Relaxed structures from a DFT study of Re on Y's site in YAl3N4 (Cm)

They can include metastable forms and reference structures, such as a clean host or a free molecule. Learned potentials proposed many of the starting structures, and made any amorphous part.

A periodic cell (Al27N36ReY8, charge +4), relaxed in r2SCAN with forces of up to 0.17 eV/Å left:
72
Lattice="0 -9.8123 0 9.1326 0 5.0285 -8.6343 -4.9061 5.0669" pbc="T T T"
N 0.105 -8.458 1.169
N 0.105 -1.352 1.171
N 0.145 -4.906 1.305
Al 1.986 -8.208 2.089
Al 1.852 -4.905 2.073
Al 1.985 -1.601 2.089
Al -1.449 -11.415 2.45
Al -1.363 -4.905 2.396
Al -1.451 -8.207 2.451
N -1.196 -3.232 3.349
N -1.204 -9.81 3.382
N -1.198 -6.576 3.35
N 4.709 -4.907 3.417
N 4.764 -8.185 3.468
N 4.762 -1.629 3.468
N 1.293 -8.184 3.854
N 1.282 -4.904 3.921
N 1.294 -1.623 3.854
N -4.631 -9.809 3.967
N -4.658 -6.512 4.003
N -4.655 -3.296 4.003
N 7.483 -9.809 4.139
Al 0.407 -9.811 4.424
Al 0.42 -6.547 4.378
Al 0.42 -3.261 4.378
Al -5.516 -11.44 4.483
Al -5.517 -8.181 4.484
Al 6.297 -8.044 4.542
Al 6.315 -4.905 4.459
Al 6.295 -1.768 4.542
Al -5.461 -4.903 4.603
Y -2.69 -9.814 5.048
Y 3.205 -8.159 5.045
Y -2.674 -6.523 5.047
Y 3.201 -4.907 5.038
Y -2.672 -3.292 5.046
Y 3.204 -1.655 5.046
Y -8.611 -11.473 5.072
Y -8.612 -8.15 5.074
N -2.567 -11.469 6.381
N 3.324 -9.812 6.364
N -2.567 -8.159 6.38
N 3.306 -6.516 6.441
N 3.306 -3.299 6.441
N -5.854 -11.47 6.509
N 0.097 -9.812 6.465
N -5.854 -8.151 6.51
N 5.994 -8.161 6.493
N 0.134 -6.553 6.495
N -2.473 -4.908 6.473
N 5.997 -4.904 6.492
N 0.134 -3.258 6.494
N 5.993 -1.647 6.491
N -5.738 -4.904 6.562
Al -0.733 -4.905 7.014
Al -0.866 -11.433 7.126
Al 5.01 -9.81 7.13
Al -0.867 -8.191 7.126
Al 5.023 -6.5 7.157
Al 5.024 -3.308 7.157
Al 1.821 -12.969 7.471
Al -4.026 -11.449 7.509
Al 1.847 -9.813 7.473
Al -4.027 -8.177 7.509
Al 1.821 -6.657 7.47
Al -3.97 -4.907 7.556
N 1.978 -11.419 8.499
N 1.976 -8.207 8.5
N 1.813 -4.901 8.774
N -1.39 -11.427 9.016
N -1.391 -8.194 9.016
Re 0.476 -4.906 10.066

A periodic cell (Al27N36ReY8, charge +2, atomic moments summing to 1.8 μB), relaxed in r2SCAN with forces of up to 0.40 eV/Å left:
72
Lattice="0 -9.8123 0 9.1326 0 5.0285 -8.6343 -4.9061 5.0669" pbc="T T T"
Y 0.022 -6.592 0.019
Y 0.021 -3.219 0.018
N 0.135 -8.443 1.249
N 0.151 -4.905 1.292
N 0.133 -1.368 1.25
Al 1.896 -8.238 2.074
Al 1.848 -4.905 2.07
Al 1.894 -1.572 2.073
Al -1.382 -11.387 2.436
Al -1.38 -8.234 2.435
Al -1.341 -4.904 2.396
N -1.183 -6.574 3.351
N 4.72 -4.906 3.415
N -1.185 -3.235 3.352
N -1.233 -9.81 3.454
N 4.763 -8.193 3.46
N 4.762 -1.619 3.46
N 1.293 -8.185 3.901
N 1.285 -4.904 3.929
N 1.29 -1.624 3.9
N -4.648 -9.81 3.969
N -4.649 -6.518 3.992
N -4.649 -3.291 3.992
Al 0.417 -6.549 4.411
Al 0.415 -3.261 4.411
Al -5.529 -11.447 4.485
Al 0.394 -9.811 4.459
Al -5.529 -8.175 4.485
Al 6.337 -8.115 4.504
Al 6.34 -4.906 4.454
Al 6.336 -1.696 4.504
Al -5.493 -4.905 4.572
Y 3.216 -8.163 5.045
Y -2.668 -6.536 5.03
Y 3.21 -4.907 5.033
Y -2.671 -3.277 5.031
Y 3.213 -1.651 5.043
Y -2.724 -9.814 5.072
N -2.568 -11.475 6.392
N 3.327 -9.813 6.377
N -2.569 -8.151 6.392
N 3.318 -6.517 6.424
N -2.501 -4.907 6.43
N 3.317 -3.295 6.424
N -5.855 -11.477 6.52
N 0.098 -9.811 6.491
N 6.009 -8.173 6.493
N -5.856 -8.145 6.52
N 0.12 -6.549 6.492
N 6.007 -4.904 6.491
N 0.12 -3.263 6.492
N 6.007 -1.637 6.492
N -5.74 -4.905 6.552
Al -0.863 -11.437 7.136
Al 5.027 -9.811 7.128
Al -0.863 -8.187 7.136
Al 5.038 -6.518 7.141
Al -0.779 -4.905 7.069
Al 5.037 -3.292 7.141
Al 1.832 -13.02 7.493
Al -4.038 -11.464 7.512
Al 1.85 -9.812 7.5
Al -4.039 -8.161 7.513
Al 1.833 -6.602 7.491
Al -3.995 -4.906 7.527
N 1.977 -11.435 8.495
N 1.977 -8.188 8.495
N 1.843 -4.905 8.649
N -1.394 -11.44 9.017
N -1.395 -8.183 9.017
N -1.232 -4.903 9.103
Re 0.474 -4.907 9.996

A periodic cell (Al27N36ReY8), relaxed in r2SCAN with forces of up to 0.18 eV/Å left:
72
Lattice="0 -9.8123 0 9.1326 0 5.0285 -8.6343 -4.9061 5.0669" pbc="T T T"
Y 0.011 -6.721 0.036
Y 0.012 -3.09 0.037
N 0.134 -4.905 1.231
N 0.152 -8.475 1.365
N 0.148 -1.338 1.368
Al 1.812 -4.905 2.04
Al 1.851 -8.267 2.089
Al 1.848 -1.546 2.089
Al -1.343 -8.255 2.449
Al -1.315 -4.904 2.38
Al -1.345 -11.366 2.454
N 4.755 -8.199 3.442
N -1.181 -6.565 3.359
N 4.718 -4.908 3.412
N -1.185 -3.244 3.363
N 4.753 -1.615 3.442
N -1.272 -9.809 3.534
N 1.274 -4.905 3.917
N -4.671 -9.81 3.97
N 1.306 -8.19 3.96
N -4.667 -6.519 3.974
N -4.669 -3.289 3.974
N 1.303 -1.621 3.959
Al 0.413 -6.556 4.424
Al 6.357 -4.905 4.445
Al 0.412 -3.255 4.425
Al -5.557 -11.453 4.481
Al 0.385 -9.811 4.495
Al -5.556 -8.168 4.48
Al 6.377 -8.159 4.453
Al -5.551 -4.904 4.543
Al 6.375 -1.652 4.453
Y 3.24 -8.176 5.048
Y -2.686 -6.548 5
Y 3.2 -4.905 5.016
Y -2.69 -3.265 5.002
Y 3.236 -1.634 5.047
Y -2.771 -9.813 5.106
N -2.577 -11.487 6.397
N 3.327 -9.811 6.394
N -2.579 -8.139 6.396
N 3.323 -6.518 6.401
N -2.532 -4.907 6.363
N 3.322 -3.292 6.401
N -5.858 -11.478 6.52
N 0.084 -9.81 6.514
N 6.014 -8.184 6.491
N -5.857 -8.146 6.52
N 0.101 -6.547 6.463
N -5.736 -4.907 6.545
N 6.009 -4.903 6.488
N 0.103 -3.263 6.464
N 6.015 -1.626 6.491
Al -0.869 -11.444 7.14
Al 5.036 -9.811 7.131
Al -0.87 -8.179 7.14
Al 5.042 -6.521 7.124
Al -0.818 -4.905 7.051
Al 5.041 -3.285 7.123
Al 1.824 -13.041 7.491
Al -4.053 -11.473 7.513
Al 1.839 -9.812 7.517
Al -4.053 -8.153 7.513
Al 1.825 -6.582 7.49
Al -4.003 -4.907 7.497
N 1.968 -11.441 8.484
N 1.968 -8.182 8.483
N 1.833 -4.905 8.537
N -1.409 -11.438 9.006
N -1.408 -8.184 9.007
N -1.33 -4.907 8.96
Re 0.408 -4.909 9.907

A periodic cell (Al27N36ReY8, atomic moments summing to 1.7 μB), relaxed in r2SCAN with forces of up to 0.14 eV/Å left:
72
Lattice="0 -9.8123 0 9.1326 0 5.0285 -8.6343 -4.9061 5.0669" pbc="T T T"
Y 0.024 -6.712 0.036
Y 0.024 -3.098 0.037
N 0.145 -4.906 1.236
N 0.153 -8.467 1.37
N 0.167 -1.346 1.372
Al 1.822 -4.906 2.048
Al 1.858 -8.264 2.099
Al 1.865 -1.548 2.102
Al -1.309 -4.904 2.383
Al -1.333 -11.366 2.452
Al -1.339 -8.255 2.455
N 4.761 -8.199 3.445
N -1.176 -6.566 3.359
N 4.717 -4.907 3.423
N -1.173 -3.243 3.359
N 4.764 -1.612 3.443
N -1.256 -9.812 3.533
N 1.28 -4.906 3.921
N -4.659 -9.81 3.976
N 1.315 -8.19 3.967
N -4.65 -6.524 3.979
N -4.65 -3.285 3.98
N 1.317 -1.621 3.969
Al 0.418 -6.555 4.43
Al 0.42 -3.255 4.43
Al -5.544 -11.454 4.482
Al 0.396 -9.813 4.503
Al -5.544 -8.168 4.482
Al 6.37 -8.157 4.461
Al -5.538 -4.905 4.537
Al 6.355 -4.904 4.455
Al 6.376 -1.647 4.46
Y -2.673 -6.547 5.009
Y 3.202 -4.907 5.032
Y -2.672 -3.266 5.007
Y -2.758 -9.813 5.109
Y 3.246 -8.177 5.053
Y 3.249 -1.635 5.053
N -2.572 -11.484 6.405
N 3.337 -9.812 6.398
N -2.572 -8.143 6.404
N 3.329 -6.526 6.41
N -2.532 -4.906 6.361
N 3.329 -3.288 6.411
N -5.853 -11.48 6.527
N 0.09 -9.811 6.521
N 6.021 -8.185 6.494
N -5.85 -8.145 6.528
N 0.099 -6.548 6.465
N -5.733 -4.905 6.549
N 6.014 -4.903 6.495
N 0.102 -3.262 6.465
N 6.025 -1.623 6.492
Al -0.863 -11.446 7.148
Al 5.043 -9.811 7.136
Al -0.863 -8.177 7.147
Al 5.048 -6.526 7.13
Al -0.815 -4.903 7.069
Al 5.048 -3.282 7.13
Al 1.818 -13.053 7.494
Al -4.048 -11.47 7.518
Al 1.849 -9.813 7.519
Al -4.045 -8.155 7.52
Al 1.819 -6.574 7.49
Al -3.999 -4.905 7.497
N 1.98 -11.442 8.486
N 1.979 -8.183 8.486
N 1.864 -4.909 8.513
N -1.403 -11.436 9.019
N -1.404 -8.183 9.017
N -1.307 -4.897 8.951
Re 0.445 -4.908 9.925

A periodic cell (Al27N36ReY8, charge -2), relaxed in r2SCAN with forces of up to 0.40 eV/Å left:
72
Lattice="0 -9.8123 0 9.1326 0 5.0285 -8.6343 -4.9061 5.0669" pbc="T T T"
N 0.13 -4.907 1.206
N 0.152 -8.475 1.318
N 0.149 -1.338 1.321
N 2.999 -9.814 1.741
Al 1.794 -4.905 2.04
Al 1.847 -8.279 2.079
Al 1.844 -1.531 2.082
Al -1.332 -11.354 2.409
Al -1.327 -8.264 2.407
Al -1.327 -4.904 2.352
N -1.197 -6.561 3.327
N -1.196 -3.244 3.327
N -1.261 -9.809 3.518
N 4.79 -8.147 3.49
N 4.683 -4.908 3.465
N 4.785 -1.671 3.49
N -4.692 -9.806 3.945
N 1.288 -8.189 3.95
N 1.27 -4.904 3.929
N 1.29 -11.43 3.953
N 7.247 -9.814 4
N -4.606 -6.514 4.032
N -4.6 -3.287 4.034
Al 0.385 -6.572 4.402
Al 0.385 -3.237 4.402
Al -5.547 -11.478 4.461
Al 0.376 -9.81 4.49
Al 6.402 -8.199 4.498
Al -5.549 -8.14 4.462
Al 6.348 -4.905 4.475
Al 6.4 -1.614 4.499
Al -5.556 -4.902 4.792
Y 3.233 -8.157 5.016
Y 3.232 -1.653 5.022
Y -8.573 -11.66 5.063
Y -2.798 -9.815 5.056
Y -8.574 -7.965 5.069
Y -2.611 -6.536 5.068
Y 3.178 -4.905 5.096
Y -2.607 -3.283 5.071
N 3.332 -9.808 6.335
N 0.003 -12.962 6.363
N -2.625 -11.438 6.408
N -2.627 -8.193 6.407
N 0.005 -6.667 6.362
N 3.314 -6.55 6.44
N -2.468 -4.912 6.436
N 3.312 -3.263 6.444
N -5.87 -11.47 6.523
N 0.072 -9.811 6.507
N -5.87 -8.153 6.522
N 6.003 -8.179 6.531
N 5.985 -4.903 6.495
N 6 -1.629 6.53
Al -0.911 -11.414 7.132
Al 5.027 -9.809 7.115
Al -0.913 -8.211 7.133
Al 5.038 -6.529 7.181
Al -0.715 -4.909 7.233
Al 5.037 -3.278 7.183
Al 1.721 -12.969 7.413
Al 1.722 -6.653 7.405
Al -4.076 -11.459 7.537
Al 1.849 -9.808 7.474
Al -4.078 -8.169 7.537
Al -3.894 -4.909 7.62
N 1.277 -4.907 7.939
N 1.992 -11.403 8.429
N 1.989 -8.213 8.431
N -1.392 -11.435 9.023
N -1.392 -8.188 9.025
Re 1.042 -4.904 9.758

A periodic cell (Al27N36ReY8, charge -2, atomic moments summing to 1.8 μB), relaxed in r2SCAN with forces of up to 0.36 eV/Å left:
72
Lattice="0 -9.8123 0 9.1326 0 5.0285 -8.6343 -4.9061 5.0669" pbc="T T T"
N 0.134 -4.906 1.234
N 0.137 -8.415 1.318
N 0.138 -1.393 1.317
N 3.03 -9.813 1.762
Al 1.814 -4.905 2.049
Al 1.859 -8.281 2.056
Al 1.859 -1.529 2.057
Al -1.356 -11.37 2.406
Al -1.356 -8.247 2.405
Al -1.343 -4.904 2.365
N -1.211 -6.557 3.331
N -1.21 -3.249 3.329
N -1.255 -9.81 3.494
N 4.801 -8.138 3.5
N 4.69 -4.908 3.456
N 4.797 -1.679 3.5
N -4.709 -9.808 3.942
N 1.292 -8.192 3.928
N 1.273 -4.904 3.924
N 1.291 -1.617 3.929
N -4.601 -6.508 4.033
N -4.597 -3.296 4.035
N 7.263 -9.813 4.052
Al 0.382 -6.578 4.392
Al 0.382 -3.231 4.393
Al -5.55 -11.493 4.457
Al 0.382 -9.811 4.47
Al 6.406 -8.197 4.515
Al -5.552 -8.127 4.458
Al 6.346 -4.906 4.466
Al 6.404 -1.615 4.515
Al -5.576 -4.905 4.806
Re -8.112 -4.902 4.867
Y -2.797 -9.816 5.034
Y 3.225 -8.158 5.01
Y 3.223 -1.651 5.013
Y -8.581 -11.602 5.072
Y -8.582 -8.022 5.073
Y -2.605 -6.522 5.089
Y 3.184 -4.905 5.08
Y -2.603 -3.295 5.091
N 0.01 -12.938 6.335
N 3.325 -9.81 6.334
N 0.011 -6.69 6.334
N -2.622 -11.428 6.4
N -2.624 -8.201 6.398
N 3.32 -6.544 6.427
N 3.319 -3.268 6.43
N -5.863 -11.468 6.518
N 0.079 -9.811 6.497
N -5.863 -8.155 6.517
N 5.991 -8.174 6.538
N -2.435 -4.911 6.476
N 5.986 -4.903 6.489
N 5.989 -1.634 6.537
Al -0.901 -11.409 7.115
Al 5.016 -9.81 7.114
Al -0.903 -8.215 7.115
Al 5.033 -6.526 7.183
Al 5.033 -3.28 7.186
Al -0.665 -4.908 7.263
Al 1.721 -13.013 7.381
Al 1.721 -6.612 7.376
Al -4.067 -11.458 7.534
Al 1.846 -9.81 7.469
Al -4.069 -8.169 7.534
Al -3.873 -4.908 7.642
N 1.196 -4.906 7.949
N 1.974 -11.435 8.424
N 1.972 -8.186 8.425
N -1.384 -11.432 9.017
N -1.385 -8.191 9.017

A periodic cell (Al27N36ReY8, charge -4), relaxed in r2SCAN with forces of up to 0.36 eV/Å left:
72
Lattice="0 -9.8123 0 9.1326 0 5.0285 -8.6343 -4.9061 5.0669" pbc="T T T"
N 0.147 -4.907 1.26
N -0.029 -8.349 1.396
N -0.025 -1.46 1.396
Al 1.75 -8.471 2.003
Al 1.752 -1.343 2.01
Al 1.835 -4.907 2.051
Al -1.352 -4.905 2.369
Al -1.418 -11.387 2.498
Al -1.419 -8.23 2.499
N 2.964 -9.814 2.656
Al 4.801 -9.813 2.705
N -1.282 -6.504 3.411
N 4.794 -4.908 3.415
N -1.28 -3.301 3.407
N 4.975 -8.097 3.536
N 4.973 -1.718 3.535
N -1.374 -9.81 3.58
N -4.712 -9.807 3.887
N -4.612 -6.53 3.86
N 1.27 -4.904 3.937
N -4.611 -3.277 3.859
N 1.092 -11.455 3.992
N 1.091 -8.166 3.991
Al -5.669 -4.904 4.225
Al -5.549 -11.498 4.397
Al -5.549 -8.123 4.397
Al 0.332 -6.539 4.445
Al 0.333 -3.271 4.444
Al 0.283 -9.811 4.523
Al 6.441 -4.905 4.458
Al 6.53 -8.19 4.566
Al 6.53 -1.622 4.565
Y 3.153 -8.233 4.759
Y 3.155 -1.573 4.762
Re -7.976 -4.901 5.017
Y 3.239 -4.905 5.002
Y -8.472 -11.648 5.094
Y -2.878 -9.814 5.11
Y -8.471 -7.979 5.097
Y -2.735 -6.509 5.066
Y -2.735 -3.309 5.064
N 3.326 -9.809 6.22
N 3.342 -6.624 6.245
N 3.341 -3.188 6.245
N -2.54 -11.473 6.389
N -2.54 -8.158 6.392
N 5.994 -4.904 6.426
N -5.8 -11.473 6.511
N 0.078 -9.812 6.532
N 6.011 -8.197 6.532
N -5.801 -8.149 6.512
N 0.056 -6.565 6.456
N -2.518 -4.909 6.463
N 0.056 -3.249 6.458
N 6.009 -1.609 6.531
Al 5.034 -6.582 7.034
Al 5.033 -3.225 7.034
Al 4.995 -9.809 7.051
Al -0.838 -11.444 7.155
Al -0.837 -8.181 7.156
Al -0.762 -4.906 7.228
Al 1.827 -6.604 7.349
Al 1.885 -9.81 7.407
Al 1.827 -3.207 7.352
Al -3.973 -11.475 7.546
Al -3.976 -8.152 7.546
N 1.905 -4.906 8.118
N 2.021 -11.423 8.358
N 2.018 -8.198 8.36
N -1.283 -11.424 9.041
N -1.28 -8.2 9.043
N -1.208 -4.907 9.089

A periodic cell (Al27N36ReY8, charge -4, atomic moments summing to 1.6 μB), relaxed in r2SCAN with forces of up to 0.26 eV/Å left:
72
Lattice="0 -9.8123 0 9.1326 0 5.0285 -8.6343 -4.9061 5.0669" pbc="T T T"
N 0.139 -4.907 1.297
N -0.031 -8.301 1.372
N -0.024 -1.51 1.376
Al 1.769 -8.448 2.007
Al 1.772 -1.363 2.011
Al 1.832 -4.906 2.076
Al -1.366 -4.905 2.391
Al -1.423 -11.408 2.492
Al -1.424 -8.211 2.493
N 2.979 -9.813 2.66
Al 4.818 -9.813 2.728
N -1.298 -6.507 3.43
N 4.778 -4.907 3.425
N -1.296 -3.3 3.428
N -1.353 -9.81 3.541
N 4.968 -8.082 3.54
N 4.966 -1.733 3.538
N -4.712 -9.808 3.9
N -4.632 -6.52 3.877
N -4.63 -3.288 3.876
N 1.088 -11.459 3.98
N 1.086 -8.162 3.976
N 1.259 -4.905 3.957
Al -5.717 -4.905 4.241
Al -5.554 -11.502 4.416
Al -5.555 -8.119 4.416
Al 0.288 -9.811 4.506
Al 0.323 -6.54 4.458
Al 6.418 -4.905 4.461
Al 0.325 -3.269 4.458
Al 6.517 -8.183 4.572
Al 6.516 -1.629 4.571
Y 3.148 -8.232 4.757
Y 3.151 -1.575 4.761
Y 3.227 -4.906 5.019
Y -8.489 -11.593 5.076
Y -2.853 -9.814 5.083
Y -8.488 -8.03 5.079
Y -2.753 -6.503 5.084
Re -8.007 -4.904 5.138
Y -2.753 -3.314 5.084
N 3.328 -9.809 6.22
N 3.34 -6.631 6.249
N 3.338 -3.182 6.248
N -2.55 -11.459 6.387
N -2.55 -8.17 6.388
N 5.987 -4.904 6.438
N -5.803 -11.469 6.529
N 0.076 -9.812 6.523
N -5.804 -8.155 6.529
N 6.006 -8.19 6.543
N 0.054 -6.57 6.468
N -2.507 -4.909 6.479
N 0.053 -3.242 6.47
N 6.004 -1.616 6.541
Al 5.021 -6.58 7.048
Al 5.021 -3.229 7.048
Al 4.991 -9.809 7.057
Al -0.846 -11.441 7.152
Al -0.845 -8.183 7.152
Al -0.752 -4.905 7.256
Al 1.888 -9.811 7.402
Al 1.828 -6.596 7.367
Al 1.828 -3.216 7.368
Al -3.984 -11.464 7.549
Al -3.986 -8.162 7.548
N 1.897 -4.906 8.112
N 2.02 -11.422 8.364
N 2.017 -8.202 8.365
N -1.298 -11.414 9.037
N -1.296 -8.209 9.04
N -1.262 -4.906 9.109

A periodic cell (Al27N36ReY8, charge -3, atomic moments summing to 1 μB), relaxed in r2SCAN with forces of up to 0.13 eV/Å left:
72
Lattice="0 -9.8123 0 9.1326 0 5.0285 -8.6343 -4.9061 5.0669" pbc="T T T"
N 0.136 -4.905 1.206
N 0.129 -8.43 1.34
N 0.128 -1.383 1.344
N 3.02 -9.812 1.759
Al 1.833 -8.295 2.047
Al 1.798 -4.905 2.04
Al 1.832 -1.514 2.051
Al -1.343 -11.362 2.412
Al -1.341 -8.258 2.409
Al -1.322 -4.904 2.351
N -1.204 -6.555 3.329
N -1.204 -3.252 3.331
N -1.267 -9.81 3.523
N 4.797 -8.14 3.498
N 4.683 -4.908 3.482
N 4.793 -1.679 3.5
N -4.701 -9.808 3.936
N 1.295 -8.195 3.938
N 1.268 -4.904 3.926
N 1.294 -1.612 3.941
N 7.241 -9.814 4.024
N -4.57 -6.522 4.037
N -4.563 -3.278 4.036
Al 0.381 -6.585 4.396
Al 0.381 -3.223 4.397
Al -5.541 -11.493 4.452
Al 0.379 -9.81 4.482
Al 6.407 -8.198 4.508
Al -5.542 -8.127 4.452
Al 6.357 -4.905 4.483
Al 6.405 -1.616 4.51
Al -5.597 -4.902 4.786
Y 3.229 -8.148 5.015
Y 3.227 -1.661 5.018
Y -8.551 -11.658 5.056
Y -2.811 -9.815 5.051
Y -8.554 -7.964 5.059
Y -2.588 -6.536 5.09
Y 3.168 -4.903 5.108
Y -2.585 -3.283 5.094
N -0.008 -12.917 6.324
N 3.335 -9.809 6.323
N -0.008 -6.71 6.322
N -2.627 -11.425 6.419
N -2.628 -8.205 6.418
N -5.859 -11.465 6.521
N 0.075 -9.812 6.504
N -5.861 -8.157 6.519
N 5.997 -8.178 6.534
N 3.322 -6.547 6.45
N -2.457 -4.912 6.464
N 5.991 -4.904 6.497
N 3.321 -3.263 6.453
N 5.995 -1.628 6.535
Al -0.902 -11.405 7.128
Al 5.025 -9.808 7.112
Al -0.903 -8.22 7.127
Al 5.045 -6.531 7.191
Al -0.686 -4.907 7.245
Al 5.045 -3.275 7.191
Al 1.717 -12.996 7.423
Al 1.716 -6.629 7.415
Al -4.076 -11.453 7.543
Al 1.851 -9.809 7.464
Al -4.078 -8.175 7.543
Al -3.89 -4.909 7.638
N 1.154 -4.907 7.857
N 2.003 -11.404 8.413
N 2.001 -8.216 8.414
N -1.385 -11.433 9.026
N -1.385 -8.19 9.026
Re 1.008 -4.908 9.772

A periodic cell (Al27N36ReY8, charge -1, atomic moments summing to 0.8 μB), relaxed in r2SCAN with forces of up to 0.11 eV/Å left:
72
Lattice="0 -9.8123 0 9.1326 0 5.0285 -8.6343 -4.9061 5.0669" pbc="T T T"
Y 0.006 -6.762 0.042
Y 0.006 -3.047 0.042
N 0.131 -4.906 1.211
N 0.178 -8.46 1.43
N 0.175 -1.353 1.434
Al 1.804 -4.906 2.03
Al 1.869 -8.27 2.112
Al 1.868 -1.543 2.111
Al -1.306 -4.905 2.378
Al -1.343 -11.363 2.458
Al -1.341 -8.26 2.454
N 4.769 -8.2 3.436
N -1.182 -6.562 3.362
N 4.715 -4.908 3.418
N -1.184 -3.249 3.364
N 4.77 -1.615 3.436
N -1.269 -9.811 3.553
N 1.267 -4.906 3.907
N 1.33 -11.435 3.991
N -4.678 -9.809 3.975
N 1.332 -8.19 3.992
N -4.682 -6.52 3.969
N -4.683 -3.288 3.97
Al 6.42 -8.191 4.431
Al 0.413 -6.561 4.429
Al 6.358 -4.905 4.446
Al 0.413 -3.25 4.43
Al 6.422 -1.62 4.434
Al -5.566 -11.456 4.478
Al 0.398 -9.812 4.504
Al -5.567 -8.165 4.477
Al -5.609 -4.904 4.523
Y -2.701 -6.553 4.986
Y 3.188 -4.904 5.015
Y -2.703 -3.26 4.987
Y -2.779 -9.815 5.11
Y 3.27 -8.173 5.056
Y 3.269 -1.635 5.055
N -2.543 -4.908 6.313
N -2.578 -11.486 6.396
N 3.328 -9.81 6.405
N -2.578 -8.141 6.395
N 0.091 -6.556 6.44
N 3.321 -6.516 6.398
N 0.093 -3.255 6.44
N 3.32 -3.292 6.398
N -5.85 -11.476 6.525
N 0.085 -9.811 6.517
N 6.011 -8.186 6.502
N -5.849 -8.148 6.525
N 6.009 -4.903 6.493
N 6.012 -1.623 6.502
N -5.722 -4.907 6.554
Al -0.822 -4.906 7.031
Al -0.868 -11.446 7.137
Al 5.037 -9.81 7.138
Al -0.868 -8.177 7.137
Al 5.035 -6.523 7.122
Al 5.034 -3.284 7.123
Al -4.046 -11.474 7.518
Al 1.834 -9.81 7.523
Al -4.045 -8.152 7.519
Al 1.805 -6.552 7.488
Al -3.983 -4.907 7.486
Al 1.804 -3.254 7.488
N 1.959 -11.448 8.482
N 1.958 -8.173 8.481
N 1.806 -4.901 8.484
N -1.354 -4.906 8.847
N -1.41 -11.431 9.001
N -1.41 -8.192 9.001
Re 0.344 -4.91 9.981

A periodic cell (Al27N36ReY8, charge -1, atomic moments summing to 2.3 μB), relaxed in r2SCAN with forces of up to 0.20 eV/Å left:
72
Lattice="0 -9.8123 0 9.1326 0 5.0285 -8.6343 -4.9061 5.0669" pbc="T T T"
N 0.132 -4.908 1.232
N 0.143 -8.431 1.274
N 0.123 -1.386 1.273
Al 1.806 -4.904 2.032
Al 1.82 -8.26 2.053
Al 1.812 -1.551 2.05
Al -1.315 -8.245 2.409
Al -1.319 -4.906 2.369
Al -1.323 -1.568 2.412
N -1.184 -6.562 3.353
N 4.679 -4.911 3.43
N -1.188 -3.25 3.357
N -1.25 -9.81 3.49
N 4.717 -8.183 3.457
N 4.718 -1.638 3.456
N 1.287 -8.191 3.932
N 1.284 -4.906 3.915
N 1.281 -1.62 3.927
N -4.647 -9.808 3.964
N 7.167 -9.82 4.006
N -4.599 -6.533 4.003
N -4.599 -3.269 4.003
Al 0.408 -6.549 4.417
Al 0.407 -3.263 4.414
Al -5.527 -11.449 4.483
Al 0.383 -9.811 4.471
Al -5.528 -8.168 4.484
Al 6.327 -8.15 4.491
Al 6.319 -4.907 4.454
Al 6.324 -1.669 4.492
Al -5.469 -4.901 4.564
Y -2.631 -6.538 5.041
Y -2.634 -3.284 5.046
Y 3.196 -1.643 5.047
Y -2.746 -9.815 5.074
Y 3.201 -8.153 5.056
Y 3.189 -4.901 5.067
N -2.592 -11.467 6.403
N 3.344 -9.807 6.369
N -2.594 -8.164 6.401
N 3.319 -6.525 6.433
N -2.526 -4.912 6.426
N 3.32 -3.269 6.425
N -5.854 -11.474 6.512
N 0.089 -9.813 6.512
N 6.007 -8.174 6.506
N -5.856 -8.149 6.512
N 0.081 -6.557 6.452
N 5.995 -4.901 6.493
N 0.087 -3.255 6.454
N 6.008 -1.637 6.509
N -5.74 -4.907 6.553
Al -0.881 -11.449 7.144
Al 5.045 -9.81 7.123
Al -0.883 -8.18 7.144
Al 5.045 -6.53 7.146
Al 5.042 -3.27 7.146
Al -0.807 -4.908 7.187
Al 1.805 -13.061 7.546
Al -4.076 -11.464 7.515
Al 1.872 -9.808 7.508
Al -4.076 -8.165 7.516
Al -4.018 -4.91 7.53
Al 1.799 -6.547 7.556
N 2.013 -11.42 8.474
N 2.016 -8.197 8.473
N 2.06 -4.884 8.533
N -1.448 -11.433 9.008
N -1.447 -8.195 9.01
Re 0.448 -4.917 9.694
Y 0.504 -11.611 10.071
Y 0.508 -8.018 10.068

A periodic cell (Al27N36ReY8, charge +1, atomic moments summing to 1 μB), relaxed in r2SCAN with forces of up to 0.25 eV/Å left:
72
Lattice="0 -9.8123 0 9.1326 0 5.0285 -8.6343 -4.9061 5.0669" pbc="T T T"
Y 0.022 -6.672 0.041
Y 0.02 -3.134 0.036
N 0.147 -8.485 1.303
N 0.145 -4.903 1.254
N 0.146 -1.318 1.302
Al 1.857 -8.26 2.082
Al 1.828 -4.902 2.054
Al 1.854 -1.544 2.083
Al -1.34 -11.362 2.443
Al -1.341 -8.253 2.444
Al -1.321 -4.901 2.383
N -1.175 -6.569 3.35
N 4.718 -4.904 3.417
N -1.175 -3.232 3.352
N -1.259 -9.807 3.511
N 4.76 -8.193 3.454
N 4.759 -1.613 3.453
N 1.301 -8.187 3.938
N 1.284 -4.904 3.926
N 1.295 -1.616 3.938
N -4.658 -9.809 3.972
N -4.65 -6.516 3.987
N -4.648 -3.285 3.986
Al 0.419 -6.551 4.415
Al 0.42 -3.256 4.415
Al -5.541 -11.448 4.489
Al 0.386 -9.807 4.488
Al -5.539 -8.17 4.486
Al 6.341 -8.119 4.493
Al 6.351 -4.901 4.453
Al 6.341 -1.682 4.492
Al -5.495 -4.9 4.573
Y 3.226 -8.172 5.048
Y -2.665 -6.538 5.011
Y 3.207 -4.902 5.029
Y -2.666 -3.276 5.014
Y 3.224 -1.636 5.045
Y -2.754 -9.803 5.104
N -2.569 -11.484 6.398
N 3.327 -9.811 6.386
N -2.575 -8.133 6.401
N 3.321 -6.517 6.415
N -2.518 -4.905 6.399
N 3.323 -3.288 6.417
N -5.857 -11.478 6.525
N 0.09 -9.808 6.513
N 6.018 -8.176 6.495
N -5.862 -8.137 6.521
N 0.112 -6.543 6.483
N 6.008 -4.902 6.493
N 0.114 -3.261 6.485
N 6.018 -1.625 6.494
N -5.734 -4.903 6.554
Al -0.798 -4.902 7.046
Al 5.033 -9.806 7.131
Al -0.869 -8.181 7.147
Al 5.043 -6.519 7.135
Al 5.045 -3.284 7.134
Al -0.866 -11.436 7.15
Al 1.832 -13.018 7.494
Al -4.048 -11.466 7.512
Al 1.848 -9.81 7.516
Al -4.053 -8.153 7.513
Al 1.831 -6.599 7.492
Al -4.003 -4.902 7.514
N 1.979 -11.434 8.495
N 1.98 -8.185 8.491
N 1.861 -4.901 8.597
N -1.402 -11.436 9.022
N -1.406 -8.178 9.019
N -1.287 -4.898 9.044
Re 0.439 -4.902 9.875
